Calculated properties

## Ba$_2$N$_2$Ru (I4/mmm, No. 139)
HSE results
theoretical energy gap: 0.26 eV